Computed values

When PdNiGe2 (palladium nickel germanide) in Pmn2_1 is calculated with r²SCAN, the formation energy is -0.30 eV/atom.